Simulation summary

formula  system  functional  remark  d_Al-F [Å]  min. Al-O bond distance [Å]  length of the longest aluminum–oxygen bond [Å]
amorphous Al2O3 with 7.2 F atoms/nm²  surface Al atom (bonded to F and 3 O; 1.6 Å below the adsorbate-free surface's top heavy atom) beside intact adsorbed ClF3, coverage 0.90 per nm²  r2SCAN+rVV10  one small patch, and a learned potential made the glass; the surface is metastable, as it has a lower form; partly dissociated, with a bond stretched by over 18%; a bond of the surface opens  1.65  1.77  1.85